Q: What does HSE06-D3(BJ)//r2SCAN+rVV10 give for the reaction O-H* + SiCl4 + NMe3 → O-SiCl3* + NMe3·HCl (first ligand exchange) on α-cristobalite SiO2(101) slab with 4.9 single Si–OH groups per square nanometer of surface (periodic cell with a 1.63 nm² cross section) (remark: not checked against measurements)?
A: The ΔE_coads, both molecules before reaction, negative if bound is -1.42 eV, the overall reaction energy ΔE (isolated reactants → isolated products) is -1.22 eV, the E(separated products) − E(separated reactants) at the best site found is -1.34 eV, the reaction energy ΔEr before product desorption, referenced to the separated reactants is -2.69 eV and the ΔE_des (gaseous product) is 1.46 eV.

Task: estimate the HSE06-D3(BJ)//r2SCAN+rVV10 with a ωB97M-V cluster correction result for the etch step (*N)2(*NH)SiH + HF(g) + H2O(g) → (*N)2SiHF···*NH2 + H2O(g) (HF adding across the Si-N back bond (to *NH), with H2O as the proton's relay) on NH2/NH-terminated β-Si3N4(0001) (6.0 NH2/nm², 6.0 NH/nm²) (periodic slab with a lateral area of 1.50 nm²) (remark: not checked against measurements).
Answer: E_coads (both molecules before reaction, negative when bound) -1.32 eV